Calculated properties

We ran DFT-PBEsol on the band of the scissor of NH2 bonded to Si (the lower in wavenumber of 2 such; one mode per cell) at the reacting site after the step N-H* + N-Hf(NH2)3* → (N)2Hf(NH2)2* + NH3 (earlier: HfCl4 binds at N-H and loses Cl as HCl, then NH3 replaces the grafted group's Cl with NH2, releasing HCl (three times)) on β-Si3N4(0001) surface terminated with 6.0 NH2 and 6.0 NH per nm² (in-plane cell area of 1.5 nm²) (remark: not checked against measurements; the product may have lower forms; rough, from few k-points) and found that its infrared intensity per cell, sum of the two in-plane polarizations is 2.0 km/mol.
We ran rev-vdW-DF2 on the band of the antisymmetric deformation of CH3 bonded to In (4 modes per cell) at the reacting site after the step Hf-O-H* + InMe3 → Hf-O-InMe2* + CH4 (earlier: HfCl4 binds at O-H and loses Cl as HCl, then H2O replaces the grafted group's Cl with OH, releasing HCl (three times)) on hydroxylated α-cristobalite SiO2(101) (single silanols, 4.9 OH/nm²) (in-plane cell area of 1.6 nm²) (remark: not checked against measurements; the product may have lower forms) and found that its IIR per cell (E ⊥ surface) is 0.7 km/mol.
When the band of the C-H stretch of CH bonded to two C and Hf (5 modes per cell) at the reacting site after the step HfCp(NMe2)3 → Hf(C5H5)(NMe2)2* + NMe2* on clean p(2×2)-reconstructed Si(100) surface with asymmetric dimers (in-plane cell area of 1.2 nm²) is calculated with r2SCAN+rVV10 (remark: not checked against measurements; the product may have lower forms), the IIR per cell (E ⊥ surface) is 4.6 km/mol.
We ran DFT-PBEsol on the band of the antisymmetric C-H stretch of CH3 bonded to In and Mo (one mode per cell) at the reacting site after the step InMe3 → InMe2* + Me* on adsorbate-free Mo(110) (in-plane cell area of 1.1 nm²) (remark: not checked against measurements; the product may have lower forms) and found that its IIR per cell (E ⊥ surface) is 0.1 km/mol.
When the band of the umbrella of CH3 bonded to C (one mode per cell) at the reacting site after the step Pt(MeCp)Me3 → Pt(MeCp)Me2* + Me* on Ru(0001), with a quarter layer of O in hcp hollows (2×2) (1.0 nm² cell) is calculated with r2SCAN+rVV10 (remark: not checked against measurements; the product may have lower forms), the IIR per cell (E ⊥ surface) is 0.2 km/mol.
When the band of the O-H stretch of hydrogen-bonded OH bonded to two Al (the 3rd highest in wavenumber of 4 such; one mode per cell) at the reacting site after the step O-H* + (O)2HfCl2* → (O)3HfCl* + HCl (earlier: HfCl4 binds at O-H and loses Cl as HCl, then the grafted group loses Cl as HCl to another O-H) on α-Al2O3(0001) (hydroxylated, bridging OH: 15.3 nm⁻²) (in-plane cell area of 1.4 nm²) is calculated with DFT-PBEsol (remark: not checked against measurements; the product may have lower forms), the IIR per cell (E ⊥ surface) is 0.8 km/mol.